DFT results

- ZnP2 (P41212): rev-vdW-DF2 energy of a P21/c structure above this one 0.000 eV/atom, energy of a P43212 structure above this one 0.000 eV/atom
- gas-phase ligand exchange Nb((CH3)3CN)(N(CH3)2)3 + AlH3 → NbH((CH3)3CN)(N(CH3)2)2 + AlH2(N(CH3)2): r2SCAN-D4//ωB97X-D3(BJ) (remark: not checked against measurements) transition-state enthalpy at 298 K (relative to the separated reactants, singlet path, step 2 of 2) -119.5 kJ/mol
- CH₂N* dissociation to HCN* + H* on Ni-terminated δ-Ni₂Si(100) (cell axes ordered b < a < c): harmonic transition-state theory on RPBE//rev-vdW-DF2 log10 of the forward rate constant in s⁻¹ (200 °C) 6.2, log10 of the forward rate constant in s⁻¹ (300 °C) 7.4, log10 of the forward rate constant in s⁻¹ (400 °C) 8.3, log10 of the backward rate constant in s⁻¹ (300 °C, per site at unit coverages) 8.7
- the gas-phase dissociation AlCl2(OH2) → AlCl2 + H2O: B2GP-PLYP-D3(BJ)//ωB97X-D3(BJ) (remark: not checked against measurements) bond dissociation energy at 0 K 0.78 eV
- vapor-phase Se(SiH₃)Cl splitting into neutral SeCl and SiH₃ fragments: ωB97M-V//ωB97X-D3(BJ) (remark: not checked against measurements) bond dissociation energy at 0 K 3.00 eV
- H-covered Si(001)-2×1, strained by +1.5% in its plane, reaction Sn (second layer) + Si (top layer) → Sn (top layer) + Si (second layer) (direct exchange between the top two layers; the two bonded atoms swap places directly, with no adatom or vacancy to help), 2.44 nm² cell: r2SCAN+rVV10 (remark: not checked against measurements) activation barrier 2.99 eV, reverse barrier 2.88 eV
- AlH(CH₃)F adsorbed on RhAl(110) exposing both Al and Rh atoms: optB88-vdW//rev-vdW-DF2 (remark: the same calculation in rev-vdW-DF2 missed its lab check on binding energies) harmonic free energy of adsorption at 10 Pa (200 °C) -1.32 eV, harmonic free energy of adsorption at 10 Pa (300 °C) -1.06 eV, harmonic free energy of adsorption at 10 Pa (400 °C) -0.79 eV
- reaction Al(acac)(CH3)2* → Al(acac)(CH3)* + CH3* on Rh(211), acac: acetylacetonate: harmonic transition-state theory on RPBE//rev-vdW-DF2 (remark: an earlier saddle may be higher) log10 of the backward rate constant in s⁻¹ (300 °C, per site at unit coverages) 2.6, log10 of the reaction probability per collision from the gas (300 °C) -8.5
- CO_ads on molybdenum (321): rev-vdW-DF2 shortest bond from adsorbate C to surface Mo 2.06 Å, shortest bond from adsorbate O to surface Mo 2.12 Å, C-O bond length within the adsorbate 1.29 Å
- layered hexagonal (held flat) Al0.75Sc0.25N with Y on 8.33% of the cation sites, clamped to the wurtzite phase's (0001) plane at +2% biaxial strain, one quasi-random Al32Sc12Y4N48 cell: PBEsol (remark: not checked against measurements) energy relative to the wurtzite film 120.4 meV per formula unit
- gaseous tris(cyclopentadienyl)scandium (ScCp3), C atom (bonded to H, 2 C and Sc; one of 15 alike), isolated molecule: RPBE ΔSCF on r2SCAN+rVV10 geometries (remark: its lab check passed, but lacked some of these elements) core-level C 1s binding energy (from the vacuum level, calibrated to one measured line) 289.49 eV, core-level C 1s binding-energy shift (relative to C bonded to 4 H in gaseous CH4) -1.35 eV
- rutile O₂Ti (P4₂/mnm, #136), substitutional Ag on the Ti site, net spin moment: 1 μB for charge 0, 0 μB for charge -1, metastable defect configuration for charge 0: r2SCAN (remark: the spin is unsure; the carrier changes its orbital on the way; depends on the cell's size; the host also self-traps holes; such barriers missed their lab check, and real ones can be far lower) classical capture barrier from the configuration-coordinate curves (hole capture at charge -1) 0.04 eV, Marcus capture barrier (hole capture at charge -1) 0.04 eV
- cubic Cu (Fm3̄m, #225), brittle cleavage along a (111) sheet of Ag solutes occupying Cu lattice sites, Ag coverage 4.52 atoms nm⁻² or 1 per 4 primitive 1×1 cells, no net cell charge, cleavage through a 2.06 Å interlayer gap: PBEsol on rescaled r2SCAN geometries (remark: not checked against measurements) relaxed work of separation (both faces together) 2.91 J/m²
- product complex of the gas-phase silylation RuCp2 + SiH4 → Ru(SiH3)Cp + CpH, S = 0: PW6B95-D3(BJ)//ωB97X-D3(BJ) (remark: not checked against measurements) enthalpy at 298 K relative to the separated reactants 48.4 kJ/mol
- gas-phase dissociative electron attachment e⁻ + SnH2Me → SnHMe⁻ + H: PBE0-D3(BJ)//ωB97X-D3(BJ) (remark: not checked against measurements) thermochemical threshold energy at 0 K 1.01 eV
- PtCl₂(CO)₂* → PtCl₂(CO)* + CO* on Si-terminated PtSi(011) (lattice parameters b < a < c): harmonic transition-state theory on r2SCAN+rVV10//rev-vdW-DF2 (remark: the same calculation in rev-vdW-DF2 missed its lab check on barriers; a pose with a barely broken bond is lower; it probably has a faster way to split; only an estimate, as no saddle converged) log10 of the forward rate constant in s⁻¹ (200 °C) 12.2, log10 of the forward rate constant in s⁻¹ (300 °C) 12.3, log10 of the forward rate constant in s⁻¹ (400 °C) 12.4